r²SCAN+rVV10 run on H-covered 4H-SiC(000-1) surface with steps one bilayer high, reaction H(g) + H* → H2(g) (abstraction by a radical) at a surface Si atom at a step's edge, lateral cell area of 2.62 nm² finished: zero-point correction to the reaction energy (from the separated reactants to the separated products) = 0.03 eV
r²SCAN+rVV10 run on bare Si(001)-(2×1) surface with rebonded SB steps, reaction SiH3CH3(g) → SiH2CH3* + H* (dissociative adsorption) at two neighbouring rebonded atoms at a step's foot (bare Si and bare Si), lateral cell area of 4.73 nm² (remark: a structure isn't fully relaxed; the steps were kept buckled, though a level form with spins is lower in some methods) finished: zero-point correction to the reaction energy (from the separated reactants to the product) = 0.05 eV